- (0001)-oriented β-Si₃N₄ with 6.0 NH₂ and 6.0 NH surface species per nm², band of the antisymmetric N-H stretch of weakly hydrogen-bonded NH2 bonded to Hf and Si (the lower in wavenumber of 2 such; one mode per cell) at the reacting site before the step N-HfCl(NH2)2* + NH3 → N-Hf(NH2)3* + HCl (earlier: HfCl4 binds at N-H and loses Cl as HCl, then NH3 replaces the grafted group's Cl with NH2, releasing HCl (twice)), cell area 1.5 nm²: GGA-PBEsol avg. bond length (stretching bonds) 1.027 angstrom
- H/Si(001)-(2×1) (fully covered apart from the reacting sites), band of the Ge-B stretch of BH2 bonded to Ge and Si (mixed with the wag of BH2 bonded to Ge and Si; bend of SiH bonded to B and two Si; the higher in wavenumber of 2 such; one mode per cell) at the reacting site after the step BH3(g) → BH2* + H* (at the two atoms of one dimer (bare Si and bare Ge)), cell area 2.4 nm²: GGA-PBEsol (remark: other bonds also changed, which the equation doesn't show; the product may have lower forms) avg. bond length (stretching bonds) 1.985 angstrom
- α-cristobalite SiO2(101) with 4.9 single silanols per nm², band of the Si-O stretch of OH bonded to Al and Si (one mode per cell) at the reacting site after the step O-SiMe3* + AlMe3 → O-AlMe2* + SiMe4 (earlier: SiMe3(NMe2) binds at O-H and loses NMe2 as HNMe2), 1.6 nm² cell: rev-vdW-DF2 (remark: the product may have lower forms) avg. bond length (stretching bonds) 1.697 angstrom
- clean a-InGaZnO₄, band of the symmetric C-H stretch of CH3 bonded to Al (the higher in wavenumber of 2 such; one mode per cell) at the reacting site before the step AlMe2* → AlMe* + Me* (earlier: AlMe3 monomer dissociates at its bond to Me), cell area 1.2 nm²: rev-vdW-DF2 (remark: one small patch, and a learned potential made the glass) avg. bond length (stretching bonds) 1.105 angstrom